crystal  space group  case  method  result
ScNi4Pb  Cmmm, no. 65  lattice fixed to that of ScNi4Ga  HSE  theoretical band gap 0.00 eV
ScZnAsO  R-3m, no. 166  -  HSE  volume 15.7 A^3/atom
tungstenite (tungsten disulfide)  P63/mmc, no. 194  sheared by +6.75% between the [0001] and [1-100] axes  rev-vdW-DF2  energy relative to the unstrained structure 3.633 meV/atom; shear component of the stress tensor 0.607 GPa
Pd2B  Pnnm  -  PET-MAD-S 1.6 (machine-learned potential)  formation energy from the elements -0.28 eV atom⁻¹
Cd4Zn3S6Se  R3m, no. 160  (0001)-plane biaxial strain: +1%  r²SCAN  volume 23.5 A^3/atom
AuRhS2  R-3m, no. 166  -  evGW@r2SCAN  theoretical band gap 1.54 eV
Sc3Co2Ga  P4/mmm  -3.6% uniaxial strain along [001], other dimensions held  r²SCAN  density of electronic states g(E) within roughly 0.2 eV on either side of the Fermi level 0.413 states/eV per atom; spin polarisation near the Fermi level 38.29 %; maximum spin magnetic moment on a single atom 1.272 Bohr magnetons; uniaxial stress σ (positive in tension) -5.068 GPa
ZrPtSe2Te2  P3m1, no. 156  under uniaxial strain of -0.75% in the [11-20] direction  rVV10  lowest optical phonon frequency at Γ (imaginary shown as negative) 27.15 cm-1